Computed values

[rev-vdW-DF2] AlH₂ on η2-CuAl(001) with mixed Al/Cu termination (cell axes ordered b < c < a): net Bader charge on the adsorbate = -0.73 e, work function change on adsorption (one adsorbate per 1.23 nm²) = 0.08 eV, highest harmonic wavenumber of the adsorbate = 1375 cm-1
[r2SCAN on HSE06 geometries] diamond cubic Si [Fd-3m], Au on Si's site next to Ga on Si's site, charge +1, spin 1/2, about Cs symmetry, nucleus: Si with 3 Si at 2.33 to 2.37 Å and 1 Au at 2.44 Å, 4.09 Å from the atom with the most spin, mean of 2 alike (remark: rough, as it's sensitive to the k-mesh; the isotropic part lacks core polarization): isotropic ²⁹Si hyperfine coupling a = -19.8 MHz, axial ²⁹Si hyperfine coupling b (A∥ = a + 2b) = -8.74 MHz
[r2SCAN] 3C-SiC, phosphorus–boron defect pair (P_Si–B_Si), 3C polytype, charge 0, Cs symmetry, local vibrational mode: the 3rd highest of 4, in a phonon gap: share of the mode's kinetic energy (on a C 1.75 Å from the defect's B, the higher in share of 2 such) = 0.31, share of the mode's kinetic energy (on a C 1.75 Å from the defect's B, the lower in share of 2 such) = 0.27, share of the mode's kinetic energy (on the defect's B) = 0.17
[harmonic transition-state theory on r2SCAN+rVV10//rev-vdW-DF2] the reaction Ti(CH3CH(CH3)O)* → Ti(CH3C(CH3)O)* + H* on Si/Ti-terminated C54-TiSi2(131) (axes a < b < c) (remark: the same calculation in rev-vdW-DF2 missed its lab check on barriers): log10 of the forward rate constant in s⁻¹ (200 °C) = 3.7, log10 of the forward rate constant in s⁻¹ (300 °C) = 5.3, log10 of the forward rate constant in s⁻¹ (400 °C) = 6.4, log10 of the backward rate constant in s⁻¹ (300 °C, per site at unit coverages) = 7.2
[r2SCAN] amorphous InGaZnO_x (In/Ga/Zn molar ratio 3/2/1), Ga atom (bonded to 4 O; 3.40 Å from the defect) at an O vacancy holding two H (charge +2; as one H on metal and a hydroxyl; the missing O was bonded to 2 In and 1 Ga; nearest metals In at 2.0 Å, In at 2.1 Å, Ga at 2.8 Å, Ga at 3.0 Å and Ga at 3.4 Å) (remark: not checked against measurements; a learned potential made the glass; without the cell's charged background, about 0.2 eV higher per unit of positive charge; with the core hole its sign may differ): initial-state Ga 1s binding-energy shift (relative to its element's mean in the defect-free film) = -0.30 eV, initial-state Ga 1s binding-energy shift (relative to the same atom without the defect) = -0.21 eV
[r2SCAN] BN [F-43m], Mg on B's site next to a vacancy of N, charge 0, atom: Mg with 3 N at 1.91 Å and 3 B at 2.36 Å, part of the defect (remark: the vacancy's electrons may be shared out unevenly): Bader charge of Mg (ground state) = 1.56 e
[PBEsol on r2SCAN geometries] Sb interstitial in a-Mo₂C, relaxed from the largest voids, site-averaged (remark: the same calculation in r2SCAN missed its lab check; a learned potential made the glass; other atoms move most in some hops; single hops understate the barrier to diffusion): barrier of the easiest single hop = 1.82 eV, solution energy at the easiest hop's saddle (against bulk Sb) = 3.19 eV
[ωB97X-D3(BJ)] the gas-phase ligand exchange SnH2(CH3)2 + BH3 → SnH3(CH3) + BH2CH3: Sn-H distance (new bond in the first product) = 1.71 Å, Sn-H Mayer bond order (new bond in the first product) = 0.95, Hirshfeld charge on the Sn in the first product = 0.39 e, B-C distance (new bond in the second product) = 1.56 Å, B-C Mayer bond order (new bond in the second product) = 1.16, Hirshfeld charge on the B in the second product = 0.18 e
[RPBE on r2SCAN geometries] Pd₂Si [No. 189], silicon-site magnesium (Mg_Si), most favorable crystallographically distinct site (remark: not checked against measurements): solution energy (against bulk Mg and bulk Si) = 0.12 eV
[HISS] substitutional N on an O site with added H near the amorphous Al₂O₃/amorphous InGa₃Zn₂O₈ interface, distance from interface 1 into the amorphous InGa₃Zn₂O₈: 0.2 Å (remark: one site in one model; includes a wider rearrangement of the stack; the passivant doesn't stay bonded at the defect; not checked against measurements): binding energy (positive if bound) relative to a free H atom (charge +2 before and after) = 3.18 eV
[r2SCAN] w-AlN, oxygen interstitial defect (Oᵢ), spin magnetic moments of 1 and 0 μB in charge states -1 and -2, respectively, metastable in charge state -1 (remark: one charge is never the lowest (negative U); such energies were too low in their lab check): vertical emission energy if radiative (electron capture at charge -1) = 1.58 eV, vertical photoionization energy (electron release from charge -2) = 3.76 eV, vertical emission energy if radiative (hole capture at charge -2) = 1.14 eV, vertical photoionization energy (hole release from charge -1) = 3.33 eV
[r2SCAN] cubic GaAs, gallium-site iron (Fe_Ga), total magnetization (μB): 5 for q = 0, 4 for q = -1 (remark: such values missed their lab check): emission width at 0 K (electron capture at charge 0) = 0.09 eV, emission width at 0 K (hole capture at charge -1) = 0.09 eV
[LAK on r2SCAN geometries] amorphous oxide of In and Ga in the atomic ratio 2:1, O atom (bonded to 3 In and 1 Ga; 3.88 Å from the defect) at an O vacancy with one H 4.3 Å away (charge -1; as H on metal; the missing O was bonded to 2 In and 1 Ga; the metals nearest to the vacant site are In at 1.8 Å, In at 2.0 Å, In at 2.2 Å, In at 2.3 Å and In at 3.8 Å) (remark: such values missed their lab check; a learned potential made the glass; it may ionize in a larger cell; metals trap two of the electrons, and in HSE06 such forms are almost never as stable as charge +1): quadrupole coupling C_Q of ¹⁷O = 1.94 MHz
[r2SCAN] amorphous InGaZnO_x (In/Ga/Zn molar ratio 2/1/1), O atom (bonded to 3 In and 1 Zn; 2.39 Å from the defect) at an O vacancy (charge 0; the missing O was bonded to 3 In and 1 Zn; nearest metals Zn at 1.5 Å, In at 2.1 Å, In at 2.1 Å, In at 2.6 Å and In at 3.5 Å) (remark: such values missed their lab check; a learned potential made the glass; it may ionize in a larger cell; the sign means little, as η is near 1): quadrupole coupling C_Q of ¹⁷O = -3.62 MHz, field-gradient asymmetry η = 0.94
[transition-state theory on HSE06-D3(BJ)//r2SCAN+rVV10] low-cristobalite SiO₂(101) with 4.9 single silanol groups per square nanometre, reaction O-H* + O-WF5* → (O)2WF4* + HF (later ligand exchange; following O-H* + WF6 → O-WF5* + HF; the grafted W is bonded to one O of the surface), A = 1.63 nm² per surface cell (remark: r2SCAN+rVV10 missed its lab check on barriers): log10 of the rate constant of crossing the barrier in s⁻¹ (100 °C) = -7.1, log10 of the rate constant of crossing the barrier in s⁻¹ (200 °C) = -3.2, log10 of the rate constant of crossing the barrier in s⁻¹ (300 °C) = -0.6, log10 of the rate constant of crossing the barrier in s⁻¹ (400 °C) = 1.2
[LAK on r2SCAN geometries] amorphous InGaZnO_x (In/Ga/Zn molar ratio 2/1/3), O atom (bonded to 2 In and 1 Zn; 2.67 Å from the defect) at an O vacancy holding one H (charge +1; as H on metal; the missing O was bonded to 3 In; nearest metals In at 2.1 Å, In at 2.2 Å, In at 2.6 Å, Ga at 2.7 Å and Ga at 3.2 Å) (remark: such values missed their lab check; a learned potential made the glass): quadrupole coupling C_Q of ¹⁷O = 4.84 MHz